Simulation summary

r2SCAN run on Ga2NbZr3C2 (P3m1) finished: volume per atom = 16.3 Å³ per atom